DD-PBE0 on HSE06 geometries gives a Si(Zr) center in monoclinic zirconia [P2₁/c, no. 14] (charge -1, spin 1/2, about C1 symmetry, nucleus: Zr with 7 O at 2.04 to 2.28 Å, 3.46 Å from the atom with the most spin) (remark: the isotropic part is numerically unsure by about 3 MHz; the isotropic part lacks core polarization) a ⁹¹Zr Fermi contact term A_iso of -7.91 MHz.
DFT-HSE06 gives the (F(O) + Hᵢ) complex in ordered Hf₀.₅Zr₀.₅O₂ [Pc, no. 7] (polar orthorhombic phase, Hf and Zr in alternate (001) planes, charge +1, spin 1/2, on the O site with 1 Hf and 2 Zr at a mean 2.11 Å, about C1 symmetry, nucleus: Zr with 6 O at 2.10 to 2.40 Å and 1 F at 2.20 Å, with the most spin) (remark: hardly checked against measurements for such a metal; this charge is never the stable one; much of the isotropic part may be the PAW potential's error; the isotropic part is numerically unsure by about 3 MHz; the orbital term is left out, and may be large; the isotropic part lacks core polarization) a ⁹¹Zr Fermi contact term A_iso of 81.9 MHz.